Calculated properties

hafnium zirconium oxide HfZrO₄ in P2₁, B on the Hf site, an ordered alloy | HSE06 | r_min(B–O), charge state q = +3 1.40 Å | off-center displacement of B (charge state +3) 1.13 Å | r_min(B–O), charge state q = +2 1.43 Å | off-center displacement of B (charge state +2) 1.14 Å | r_min(B–O), charge state q = +1 1.48 Å | off-center displacement of B (charge state +1) 0.99 Å
bixbyite Sc₂O₃, B on the O site | HSE06 (remark: this charge state isn't settled) | r_min(B–O), charge state q = +2 1.39 Å | off-center displacement of B (charge state +2) 2.13 Å | r_min(B–O), charge state q = 0 1.46 Å | off-center displacement of B (charge state 0) 1.39 Å | r_min(B–O), charge state q = -1 1.55 Å | off-center displacement of B (charge state -1) 1.42 Å
rhombohedral BaTiO₃, B interstitial defect | r2SCAN | r_min(B–O), charge state q = +3 1.36 Å